Compound; Symmetry; experiment; Functional; Bulk modulus B [GPa]
K3V2AsO8; P1; -; DFT-r2SCAN; 28
BaPb2F6; Pnma, No. 62; -; r2SCAN+U; 53
Y3O; P6322, No. 182; -; DFT-r2SCAN; 69
Ta3WN4; P-6m2, No. 187; -; DFT-PBEsol; 375
CuGeAsTe; R3m, No. 160; -; r2SCAN+rVV10; 66
ZnBeS2; Pmn21, No. 31; -; DFT-r2SCAN; 86
KNaTa2O6; Fm-3m; -; DFT-r2SCAN; 211
magnesium sulfite; R-3, No. 148; -; DFT-r2SCAN; 79
Na2Th2Ir5Si5; P4/nmm; -; DFT-r2SCAN; 65
BaLaTh2Sb3Te; P4/mmm, No. 123; -; DFT-r2SCAN; 59
La2CoNi; Amm2; -; DFT-r2SCAN; 41
Al2SiO; R-3m, No. 166; -; DFT-r2SCAN; 78
Ta3VO; Cm, No. 8; -; DFT-r2SCAN; 220
Fe2Pd7; C2/m; -; DFT-r2SCAN; 184
ErCu4Ag; F-43m, No. 216; -; DFT-r2SCAN; 124
Be2PoTe; Pmc21; -; r2SCAN+rVV10; 56
Na4LiCu5O6F2; P21/m; -; DFT-r2SCAN; 58
MnHg8P14S; Cm, No. 8; -; r2SCAN+rVV10; 33
CsPt2In3; P4/nmm, No. 129; -; r2SCAN+rVV10; 41
Y12Hf15N28; R-3, No. 148; -; DFT-r2SCAN; 219
ScAl7P8; P3m1, No. 156; -; DFT-r2SCAN; 86
Sr7MgBi4I4; Pc, No. 7; -; r2SCAN+rVV10; 25
copper indium diselenide; Pbam, No. 55; CuInSe2 (chalcopyrite, I-42d): bulk modulus 62 GPa; r2SCAN+rVV10; 36
Li2PbTeO6; Pnn2, No. 34; -; r2SCAN+rVV10; 99